Simulation summary

r2SCAN meta-GGA gives an O atom (bonded to 2 Ga and 1 Zn; 3.36 Å from the defect) at an O vacancy (charge 0; the missing O was bonded to 2 Ga and 1 Zn; nearest metals Ga at 1.4 Å, Ga at 1.5 Å, Zn at 2.1 Å, Zn at 3.1 Å and Ga at 3.1 Å) in a-GaZnO (Ga:Zn = 2:1) (remark: not checked against measurements; a learned potential made the glass; with the core hole its sign may differ) an initial-state contribution to the O 1s binding energy shift from the average over O atoms in the defect-free film of 0.29 eV and a change in the atom's initial-state O 1s binding energy on introducing the defect of -0.21 eV. ωB97X-D3(BJ) gives the homogeneous gas-phase protolytic reaction between WH(O)Cl3 and H2 producing WH2(O)Cl2 and HCl a W-H distance (new bond, first product) of 1.68 Å, a W-H Mayer BO (bond formed, product 1) of 0.92, a first product's Hirshfeld charge on tungsten of 0.60 e, a H–Cl internuclear separation for the new bond in the second-listed product of 1.28 Å and a Mayer bond order of the new H-Cl bond in the second product of 0.99. r2SCAN+rVV10 gives the band of the rock of CH3 bonded to O (2 modes per cell) at the reacting site before the step OMe* + H* → MeOH (earlier: MeOH dissociates at a bond to H) on Ir(111) (clean) (1.0 nm² supercell) (remark: such values missed their lab check in r2SCAN+rVV10) a position of the band's lowest-lying mode in the harmonic approximation of 1104 cm^-1 and a ν̃_harm of the band's highest-wavenumber component of 1135 cm^-1. r2SCAN+rVV10//rev-vdW-DF2 predicts that RuCl2(CO)3 adsorbed on Ru(0001) precovered with 23.9 B per nm² (1.59 nm² cell) (remark: the same calculation in rev-vdW-DF2 missed its lab check on clean surfaces; an adsorbed state may be short-lived; the search may have missed a lower arrangement of the layer) has a chemisorption or physisorption energy (negative if bound) of -2.94 eV. r2SCAN+rVV10 gives polar o-Hf0.5Zr0.5O2 with 3.12% of the cations replaced by Ba and 1.56% of the O sites left vacant as compensation (Zr16Hf15BaO63 SQS (one configuration), (001) film strained biaxially by 0%, collective polarization reversal, anions crossing the cation planes, Pbcm-mediated) a mean anion displacement relative to the cations of 0.673 Å and an effective charge per anion over the polarisation reversal path of -2.04 e. HSE06 on r2SCAN+rVV10 geometries predicts that polar orthorhombic ZrO2 with Ce substituting for 12.5% of the cations (εxx = εyy = -2% referred to the polar phase's (111) plane, this phase's own lowest-energy orientation, one SQS realization, Zr28Ce4O64) (remark: not checked against measurements) has a highest occupied electronic level measured from that of the polar Pca2_1 film, with energies lined up at the anions of 0.00 eV and a conduction band minimum relative to that of the polar Pca21 film (aligned at the anions) of 0.00 eV. r2SCAN molecular dynamics gives the recoil ejection of F from the surface of fluorinated Al2O3(0001) (α phase) with bridging F at 15.3 per nm² (PKA: outermost F, 2 F-Al bonds to the surface, recoil energy 9.549 eV at polar angle 25° from the outward normal, random unblocked azimuth, 1.37 nm² cell, 0 K, single MD trajectory) a perpendicular kinetic energy E⊥ of F at 6.6 fs of 6.44 eV, a perpendicular kinetic energy E⊥ of F at 13.12 fs of 4.69 eV, a perpendicular kinetic energy E⊥ of F at 20.9 fs of 3.33 eV, a perpendicular kinetic energy E⊥ of F at 30.24 fs of 2.33 eV, a perpendicular kinetic energy E⊥ of F at 41.29 fs of 1.71 eV and a perpendicular kinetic energy E⊥ of F at 53.9 fs of 1.37 eV. PBE0-D3(BJ)//ωB97X-D3(BJ) gives gas-phase electron-impact dissociative ionization of Mo(CO)5·THF to Mo(CO)5⁺ + neutral THF, with 2 electrons outgoing (thf: tetrahydrofuran) (remark: not checked against measurements) a thermochemical threshold at 0 K of 9.38 eV. r2SCAN meta-GGA gives interstitial O near the HfO2/Si(001) interface (0.5 Å into the Si from interface 2, the lower (001) face of Si against HfO2, bonded to 2 Si at charge 0, Fermi level at the VBM of Si, against O2 molecules) (remark: one site in one model; not checked against measurements) a formation energy of the defect with charge q = 0 of -4.10 eV. HSE06 hybrid DFT gives the Zr–N complex (Zr_La–N_O) in hexagonal La2O3 (charge +1, spin 1/2, on the O site with 6 La at a mean 2.73 Å, about C1 symmetry, nucleus: La with 6 O at 2.36 to 2.76 Å and 1 N at 2.81 Å, 2.81 Å from the atom with the most spin) (remark: this charge is never the stable one) a Voronoi spin population of the atom of 0.013 electrons, a s-orbital spin population in the atom's PAW sphere of 0.001 electrons, a p-projected spin magnetization within the atom's PAW sphere of 0.005 electrons, an integrated d spin density inside the atomic PAW sphere of 0.001 electrons and a f-orbital spin population in the atom's PAW sphere of 0.003 electrons. r2SCAN on HSE06 geometries predicts that the Sn–S complex (Sn_Si–S_O) in alpha-quartz SiO2 (charge +1, spin 1/2, about C1 symmetry, nucleus: O with 2 Si at 1.62 to 1.63 Å, 3.02 Å from the atom with the most spin) (remark: in a test radical the isotropic part was over 25% off the all-electron value) has a ¹⁷O isotropic hyperfine coupling constant of -18.9 MHz and a ¹⁷O anisotropic HFCC A_aniso (A∥ = A_iso + 2A_aniso) of -6.72 MHz. HSE06 on r2SCAN+rVV10 geometries gives Be/Ti co-substituted wurtzite GaN with cation-site fractions of 4.17% Be and 4.17% Ti (σ = 0, Ga44Be2Ti2N48 SQS (one configuration), lowest path found for P reversal of 48 f.u., no constraint on the path) (remark: not checked against measurements) a ferroelectric switching barrier of 104.6 meV per formula unit. r2SCAN meta-GGA gives the Mg–Al complex (Mg_Ga–Al_Ga) in wurtzite GaN (charge -1, atom: Al with 4 N at 1.85 to 1.91 Å, part of the defect) a ground-state partial charge on aluminum from Bader analysis of 2.41 e. ωB97M-V/SMD//B3LYP-D4 gives Si-O bond rupture in the Si(C6H5)(OH)2-OSiH3 model cluster by acid hydrolysis with H3O⁺(aq), representing a low-k film or a silane monolayer (associative pathway, 3 additional explicit waters, etchant concentration 1 mol/L) (remark: this method missed its lab check; probably too high, as the hydronium must stay beside the bond) an electronic energy of the reactant complex relative to the isolated reactants of -45.3 kJ mol⁻¹, an electronic energy ΔE of transition state 1 (hydrogen transfer and Si–O bond formation) referenced to the free reactants of 13.8 kJ mol⁻¹, a ΔE_elec of the intermediate (adduct) vs. separated reactants of 10.8 kJ mol⁻¹, an electronic energy of TS2 (Si-O bond cleavage and H transfer) relative to the separated reactants of 17.2 kJ mol⁻¹ and an electronic energy ΔE of the product complex referenced to the free reactants of -25.3 kJ mol⁻¹. rev-vdW-DF2 gives adsorbed SiHCl3 on the silicon-terminated (110) surface of Mo3Si already bearing 3.7 PF3 per square nanometer (1.35 nm² surface supercell) a q_Bader(ads) of 0.01 e, a work-function difference between the surface with and without the adsorbate of -0.04 eV and a highest adsorbate normal-mode frequency (harmonic approximation) of 2093 cm^-1. rev-vdW-DF2//r2SCAN+rVV10 predicts that the reaction H(surface) + HCl(g) → Cl(surface) + H2(g) on Cl-for-H exchanged 4H-SiC(000-1) (3.1 per nm²) starting from one H on every top C (surface unit cell of 0.98 nm²) (remark: r2SCAN+rVV10 missed its lab check on metals; on the hexagonally stacked one of this polytype's two terraces) has an average ΔE of reaction over the coverage range from zero to the present coverage of 0.60 eV and a mean energy change of the reaction on going from 1.0 nm⁻² to this coverage of 0.62 eV. r2SCAN meta-GGA predicts that a Ga atom (bonded to 4 O; 2.98 Å from the defect) at an O vacancy holding one H (charge -1; as H on metal; the missing O was bonded to 2 Ga and 1 Zn; nearest metals Ga at 1.3 Å, Ga at 1.7 Å, Zn at 2.1 Å, Ga at 3.0 Å and Ga at 3.5 Å) in amorphous phase of In-Ga-Zn-O with 1:4:1 cation stoichiometry (remark: not checked against measurements; a learned potential made the glass; metals trap two of the electrons, and in HSE06 such forms are almost never as stable as charge +1; without the cell's charged background, about 0.2 eV higher per unit of positive charge; with the core hole its sign may differ) has an initial-state contribution to the Ga 1s binding energy shift from the average over Ga atoms in the defect-free film of -0.32 eV and a change in the atom's initial-state Ga 1s binding energy on introducing the defect of -0.12 eV. r2SCAN meta-GGA gives interstitial H in zincblende ZnSe (F-43m) (q = +1) (remark: rough, as an atom is too loosely held to be harmonic) an on-site spring constant k_min of hydrogen in the most compliant direction of 0.4 eV/Å², a middle eigenvalue of the on-site force-constant matrix of H of 0.4 eV/Å² and an on-site force constant of H along the stiffest direction of 19.4 eV/Å². ωB97M-V//ωB97X-D3(BJ) predicts that the reactant complex of the gas-phase protolysis Si(CH3)3(N(CH3)2) + CH3C(O)OH → Si(CH3)3(OC(CH3)(O)) + HN(CH3)2 (singlet) (remark: not checked against measurements) has an enthalpy change from the free reactants at 298 K of -44.7 kJ mol⁻¹. PBEsol on HSE06 geometries gives the Si–Be complex (Si_Ga–Be_Ga) in β-Ga2O3 (charge +1, spin 1/2, on the Ga site with 4 O at a mean 1.84 Å and the Ga site with 4 O at a mean 1.84 Å, about Cs symmetry, nucleus: Ga with 4 O at 1.83 to 1.89 Å, 4.37 Å from the atom with the most spin) a ⁶⁹Ga quadrupolar coupling constant CQ of 18.8 MHz and a Voronoi spin population of the atom of -0.001 electrons. PBEsol on rescaled r2SCAN geometries predicts that interstitial S in Pt (Fm-3m) (S at its most stable position, relative to S2 gas) (remark: not checked against measurements; run without spin, though r2SCAN would give the crystal moments; the small cell strains the interstitial, raising its energy) has a solution energy without ZPE correction of 1.93 eV and a zero-point-corrected dissolution energy (zero-point term from r²SCAN) of 1.99 eV. HSE06 hybrid DFT gives Ge on the In site in InAl3As4 (P-43m) (chemically ordered alloy) (remark: not converged with the cell's size; a lower state may be missing; a charge may not be stable; this method missed its lab check) a (+/0) thermodynamic transition level above the valence band edge of 1.83 eV, a (+/0) thermodynamic transition level below the conduction band edge of 0.32 eV, a (0/−) thermodynamic transition level above the valence band edge of 2.06 eV and a (0/−) thermodynamic transition level below the conduction band edge of 0.09 eV. DD-PBE0 on HSE06 geometries gives the Sc–Ca complex (Sc_Al–Ca_Al) in w-AlN (charge +1, spin 1, about Cs symmetry, nucleus: Al with 4 N at 1.86 to 1.90 Å, 1.9 Å from the atom with the most spin, mean of 2 alike) a ²⁷Al nuclear quadrupole coupling constant (NQCC) of 6.63 MHz and a Voronoi spin population of the atom of -0.004 electrons. r2SCAN meta-GGA predicts that an O atom (bonded to 2 Ga and 1 Zn; 3.28 Å from the defect) at an O vacancy (charge +2; the missing O was bonded to 1 Ga and 3 Zn; nearest metals Zn at 2.3 Å, Zn at 2.4 Å, Zn at 2.7 Å, Ga at 3.0 Å and Ga at 3.5 Å) in a-GaZnO (Ga:Zn = 1:2) (remark: not checked against measurements; a learned potential made the glass; without the cell's charged background, about 0.2 eV higher per unit of positive charge; with the core hole its sign may differ) has an initial-state contribution to the O 1s binding energy shift from the average over O atoms in the defect-free film of -0.10 eV and a change in the atom's initial-state O 1s binding energy on introducing the defect of -0.02 eV.